DFT results

## Co2NiAl3 in C2/m, -3% biaxial strain in the (001) plane
PBEsol results
calculated bandgap: 0.00 eV

## C1 Ge3 Sn6 in No. 160, at p = 1.5 GPa
LDA results
mean atomic volume: 25.2 A^3/atom